DFT results

Formula; Case; Theory; Remark; TS energy vs. gas-phase reactant [eV]
reaction Ru(Me-amd)2(CO)2* → Ru(Me-amd)2(CO)* + CO* on Ru(10-15) precovered with 1.8 Me-amd per nm²; 1.69 nm² cell, Me-amd: N,N'-dimethylacetamidinate; RPBE//rev-vdW-DF2; any barrier to entering the layer is left out; 1.70